GFN1-xTB (tight binding) gives W2MoReS8 (space group P-6m2) (remark: doubtful: it relaxed to a cell whose proportions differ from the given one's by over 8%) a cell volume per atom of 17.3 Å³/atom.
PBEsol gives L10 NiCu (uniaxial ε_[110] = +1%, ε⊥ = 0) an average Fermi velocity of 2.787 10⁵ m/s, an E_strain of 0.833 meV atom⁻¹ and a longitudinal stress in uniaxial tension (+) or compression (−) of 2.395 GPa.